DFT results

Compound, Space group, Theory, Magnetic polarization J [T]
MgNiCoF6, P-31c, r2SCAN+U, 0.12